CaTi3O(PO4)3 [P21/m]
functional: r2SCAN+U shifted to the HSE06 gap
calculated E_onset − Eg: 0.60 eV
direct absorption edge (α = 10 μm⁻¹): 5.81 eV
direct-transition absorption coefficient α(589 nm): 0.00 per μm
photovoltaic efficiency limit of a 0.5 μm film from direct optical transitions: 3.4 %

NaLiCeS3 [P21/m]
functional: r²SCAN
electric field gradient Vzz at Na: 0.22 ×10²¹ V/m²
Na quadrupolar asymmetry parameter ηQ: 0.88
magnitude of the Na quadrupole coupling constant: 0.550 MHz
position of the highest-frequency peak in the sodium NQR spectrum: 0.309 MHz
electric field gradient Vzz at Li: 0.063 ×10²¹ V/m²
Li quadrupolar asymmetry parameter ηQ: 0.20

silver copper fluoride Ag2Cu3F8 [C2/m, monoclinic]
functional: r²SCAN
magnetization M: 0.23 μB/atom

intermetallic Rh2AuSn2 [P4/mbm, tetragonal]
functional: r²SCAN
E_form: -0.33 eV/atom